{"formula": "Ca2IrAl", "sg": "R3m, no. 160", "xc": "r2SCAN+rVV10", "permittivity at 633 nm (ε1)": 0.70, "permittivity at 633 nm (ε2)": 9.7}
{"formula": "Ti2NbGa2", "sg": "P4/mbm, no. 127", "xc": "r2SCAN meta-GGA", "calculated band gap [eV]": 0.00}
{"formula": "SrMg9Al2", "sg": "I4_1/amd, no. 141", "xc": "r2SCAN meta-GGA", "interband ε2 (3 eV)": 5.6, "interband ε2 (5 eV)": 1.3}
{"formula": "La3BiSn4O14", "sg": "R-3m, no. 166", "xc": "r2SCAN meta-GGA", "hole mass (in the ab plane) [m_e]": 2.9, "hole mass (along c) [m_e]": 3.0}